Computed values

Ru substituting for Ti at the coincidence interface of C54 TiSi2(001) with Ta-terminated WC-type TaN(0001), one solute per 1.38 nm² of interface, 7:19 surface-cell match, rotation angle 4.2°, TaN under -1.2% and -1.8% in-plane strain, a shortest, c longest by RPBE (remark: the same calculation in r2SCAN missed its lab check; an idealized interface, with no sites tried inside the TaN; the conductor would break within itself first) -> Rice-Wang strengthening energy per solute atom (positive = strengthening, negative = embrittling), solute remaining on the TaN surface 1.05 eV
interstitial N at the coincidence interface of NiAl(110) with N-terminated wurtzite AlN(000-1), one solute atom per 0.93 nm², matched at 8:11 surface cells, rotated by 12.4°, AlN strained by 3.7% and -2.7% by PBEsol (remark: the same calculation in r2SCAN missed its lab check; an idealized interface, with no sites tried inside the AlN; on the faces it's nearly two separate defects; the conductor would break within itself first) -> Rice-Wang strengthening energy per solute atom (positive = strengthening, negative = embrittling), solute remaining on the NiAl surface 0.03 eV
rhenium at the Σ3 (112)[1-10] symmetric tilt grain boundary in fcc copper, 1 solute atom per 0.63 nm² by r²SCAN (remark: only its sign was checked against measurements) -> Rice-Wang change in work of separation per solute atom, solute at its most stable site on either fracture surface (negative if embrittling) 0.11 eV, areal change in separation energy caused by the solute, for the most favorable site on either fracture surface 0.03 J m⁻²
Br at the coincidence interface of Cu(111) with bcc Ta(110), one solute atom per 0.78 nm², matched at 14:10 surface cells, rotated by 10.2°, Ta strained by 3.1% and -2.7% by r²SCAN (remark: this method missed its lab check; an idealized interface, with no sites tried inside the Ta; the conductor would break within itself first) -> Rice-Wang ΔW_sep per solute, solute retained on the cleaved Cu surface (< 0 embrittling) -3.43 eV, Δ(2γ_int), solute on the Cu fracture surface -0.71 J m⁻²
Sn solute at the Ru(0001)∥bcc-Ta(110) CSL interface, interfacial solute density of one atom per 0.76 nm², 6:5 surface cells in coincidence at 19.5°, tantalum layer strained by 0.2% and -1.8% by r²SCAN (remark: this method missed its lab check; an idealized interface, with no sites tried inside the Ta; the conductor would break within itself first) -> Rice-Wang ΔW_sep per solute, solute retained on the cleaved Ta surface (< 0 embrittling) -1.17 eV, Δ(2γ_int), solute on the Ta fracture surface -0.25 J m⁻²
Ge at the coincidence heterointerface formed by Ta-terminated trigonal Ta2N(0001) and Cu(111), Γ = 1/0.72 atoms/nm², 13:9 interface supercell, twisted by 13.9°, Ta2N lattice strained -1.2% and -1.2% by PBEsol (remark: the same calculation in r2SCAN missed its lab check; an idealized interface, with no sites tried inside the Ta2N; the conductor would break within itself first) -> Rice-Wang strengthening energy per solute atom (positive = strengthening, negative = embrittling), solute remaining on the Ta2N surface -0.63 eV
Ru substituting for Co at the coincidence interface of Si-terminated CoSi2(111) with N-terminated WC-type TaN(0001), Γ = 1/0.86 atoms/nm², 7:12 interface supercell, twisted by 10.9°, TaN lattice strained -2.2% and -2.2% by RPBE (remark: the same calculation in r2SCAN missed its lab check; an idealized interface, with no sites tried inside the TaN; a lower structure may exist; the clean interface may be only metastable; the conductor would break within itself first; the fracture surfaces are metastable) -> Rice-Wang strengthening energy per solute atom (positive = strengthening, negative = embrittling), solute remaining on the TaN surface 2.90 eV
Ru substituting for Al at the coincidence interface of Al-terminated θ-CuAl2(001) with Ta-terminated WC-type TaN(0001), one solute atom per 1.08 nm², matched at 3:15 surface cells, rotated by 15°, TaN strained by 0.1% and -3.7% by r²SCAN (remark: this method missed its lab check; an idealized interface, with no sites tried inside the TaN; the host has moments that may be an artifact; the conductor would break within itself first; the fracture surfaces are metastable) -> Rice-Wang strengthening energy per solute atom (positive = strengthening, negative = embrittling), solute remaining on the CuAl2 surface -0.97 eV, solute effect on work of separation, ΔW_sep per unit area, solute on the CuAl2 cleavage surface -0.14 J m⁻²
Sb substituting for Si at the coincidence interface of B20 CoSi(001) with N-terminated TiN(111), Γ = 1/1.15 atoms/nm², 6:15 interface supercell, twisted by 0°, TiN lattice strained 1.5% and -2.4% by RPBE (remark: the same calculation in r2SCAN missed its lab check; an idealized interface, with no sites tried inside the TiN; the host has moments that may be an artifact; the interface was relaxed in a higher electronic state) -> Rice-Wang strengthening energy per solute atom (positive = strengthening, negative = embrittling), solute remaining on the CoSi surface -1.32 eV
Ar at the Σ3 (112)[1-10] symmetric tilt grain boundary in bcc Mo, one solute atom per 0.73 nm² by RPBE (remark: only its sign in r2SCAN was checked against measurements) -> Rice-Wang embrittlement energy per solute atom, signed negative for embrittlers and positive for cohesion enhancers, solute not redistributed after cleavage -7.01 eV
Mg solute at the CSL-matched Cu(111)‖W(110) interface, interfacial solute density of one atom per 1.11 nm², 10:8 surface cells in coincidence at 5.3°, tungsten layer strained by -0.3% and -2.3% by PBEsol (remark: the same calculation in r2SCAN missed its lab check; an idealized interface, with no sites tried inside the W; the conductor would break within itself first) -> Rice-Wang ΔW_sep per solute, solute retained on the cleaved Cu surface (< 0 embrittling) -0.55 eV
H solute at the CSL-matched Cu(111)‖Mo(110) interface, interfacial solute density of one atom per 1.11 nm², 10:8 surface cells in coincidence at 5.3°, molybdenum layer strained by 0.3% and -1.7% by r²SCAN (remark: this method missed its lab check; an idealized interface, with no sites tried inside the Mo; the conductor would break within itself first) -> Rice-Wang ΔW_sep per solute, solute retained on the cleaved Mo surface (< 0 embrittling) -0.78 eV, Δ(2γ_int), solute on the Mo fracture surface -0.11 J m⁻²
Ag at the (11-23)[1-100] symmetric tilt grain boundary in hcp Ru, one solute atom per 0.83 nm² by r²SCAN (remark: only its sign was checked against measurements; the host has moments that may be an artifact) -> Rice-Wang change in work of separation per solute atom, solute at its most stable site on either fracture surface (negative if embrittling) -1.35 eV, areal change in separation energy caused by the solute, for the most favorable site on either fracture surface -0.26 J m⁻²
interstitial N at the Σ3 (111)[1-10] symmetric tilt grain boundary in RuAl with the CsCl structure, 1 solute atom per 0.62 nm² by RPBE (remark: not checked against measurements; the fracture surfaces are metastable) -> Rice-Wang embrittlement energy per solute atom, signed negative for embrittlers and positive for cohesion enhancers, solute not redistributed after cleavage -1.92 eV
Ta replacing Si at the (131) twin boundary in C54-phase TiSi2, solute coverage of one atom per 0.73 nm², a < b < c setting by RPBE (remark: not checked against measurements) -> Rice-Wang change in work of separation per solute atom, solute at its most stable site on either fracture surface (negative if embrittling) -0.03 eV
carbon at the coincidence-lattice interface of iridium (111) with the oxygen-terminated (0001) face of α-quartz SiO2, Γ = 1/0.83 atoms/nm², 13:4 interface supercell, twisted by 13.9°, SiO2 lattice strained -0.4% and -0.4% by RPBE (remark: the same calculation in r2SCAN missed its lab check; an idealized interface, with no sites tried inside the SiO2; the partner has distorted; may depend strongly on the coverage; the fracture surfaces are metastable; the bare oxygen-rich face may have a lower form) -> Rice-Wang ΔW_sep per solute, solute retained on the cleaved Ir surface (< 0 embrittling) 0.53 eV
Pt-segregated Mo(110)/TiN(001) coincidence interface, Γ = 1/0.84 atoms/nm², 12:10 interface supercell, twisted by 26.2°, TiN lattice strained -1.9% and -4.1% by RPBE (remark: the same calculation in r2SCAN missed its lab check; an idealized interface, with no sites tried inside the TiN; the fracture surfaces are metastable) -> Rice-Wang ΔW_sep per solute, solute retained on the cleaved Mo surface (< 0 embrittling) -0.71 eV
Sb_Si at the coincidence-site-lattice interface between Si-terminated CoSi2(111) and bcc Ta(110), interfacial solute density of one atom per 1.22 nm², 5:8 surface cells in coincidence at 24.7°, tantalum layer strained by 0.5% and -1.5% by r²SCAN (remark: this method missed its lab check; an idealized interface, with no sites tried inside the Ta; the conductor would break within itself first) -> Rice-Wang strengthening energy per solute atom (positive = strengthening, negative = embrittling), solute remaining on the CoSi2 surface -2.47 eV, solute effect on work of separation, ΔW_sep per unit area, solute on the CoSi2 cleavage surface -0.32 J m⁻²
Al at the W Σ3 (111) symmetric tilt GB with [1-10] tilt axis (bcc), 1 solute atom per 0.70 nm² by PBEsol (remark: only its sign in r2SCAN was checked against measurements) -> Rice-Wang change in work of separation per solute atom, solute at its most stable site on either fracture surface (negative if embrittling) -1.01 eV
Ru substituting for Si at the (211) twin boundary in C11b WSi2, one solute atom per 0.85 nm² by PBEsol (remark: not checked against measurements) -> Rice-Wang change in work of separation per solute atom, solute at its most stable site on either fracture surface (negative if embrittling) -0.05 eV
Ru on Ni sites at the coincidence-matched interface of bilayer graphene with NiAl(110), 1.04 nm² per solute atom, 9:20 coincidence of surface unit cells, 30° in-plane rotation, strain in graphene of 0.8% and -1.2% by r2SCAN+rVV10 (remark: the same calculation in r2SCAN missed its lab check; an idealized interface, with no sites tried inside the graphene) -> Rice-Wang strengthening energy per solute atom (positive = strengthening, negative = embrittling), solute remaining on the NiAl surface 0.00 eV, solute effect on work of separation, ΔW_sep per unit area, solute on the NiAl cleavage surface 0.00 J m⁻²
Ti solute at the Rh(111)∥bcc-Ta(110) CSL interface, interfacial solute density of one atom per 0.75 nm², 6:5 surface cells in coincidence at 19.5°, tantalum layer strained by -0.4% and -2.4% by RPBE (remark: the same calculation in r2SCAN missed its lab check; an idealized interface, with no sites tried inside the Ta; the conductor would break within itself first) -> Rice-Wang ΔW_sep per solute, solute retained on the cleaved Rh surface (< 0 embrittling) -0.42 eV
Zn at the Σ9 (114)[1-10] symmetric tilt grain boundary in fcc Ir, one solute atom per 1.25 nm² by r²SCAN (remark: only its sign was checked against measurements; the parted cell's thin grains changed as it relaxed) -> Rice-Wang change in work of separation per solute atom, solute at its most stable site on either fracture surface (negative if embrittling) -0.81 eV, areal change in separation energy caused by the solute, for the most favorable site on either fracture surface -0.10 J m⁻²
Sc solute at the CSL-matched Mo(110)‖Ru(0001) interface, interfacial solute density of one atom per 1.05 nm², 15:16 surface cells in coincidence at 24.7°, ruthenium layer strained by 3% and 0.9% by RPBE (remark: the same calculation in r2SCAN missed its lab check; an idealized interface, with no sites tried inside the Ru) -> Rice-Wang ΔW_sep per solute, solute retained on the cleaved Mo surface (< 0 embrittling) -0.67 eV